Calculated properties

compound  case  functional  remark  XPS chemical shift of Hf 4f7/2 from the substrate component [eV]  initial-state Hf 4f7/2 chemical shift referenced to the substrate signal [eV]  final-state term of ΔEB(Hf 4f7/2) relative to the substrate peak [eV]
fluorinated monoclinic HfO2(001), with 7.6 bridging F per nm²  surface Hf atom (bonded to 4 O and 2 F, and to F of the adsorbate; 1.1 Å below the adsorbate-free surface's top heavy atom) beside reacted hexafluoroacetylacetone (enol) (split into C5HF6O2 (on Hf) and H (on O)), coverage 0.95 per nm²  r2SCAN ΔSCF on r2SCAN+rVV10 geometries  its lab check passed, but had no case like this; one of several forms of this termination; the surface is metastable, as it has a lower form; other products may be lower; less sure for a transition metal in a compound  0.17  -0.14  0.31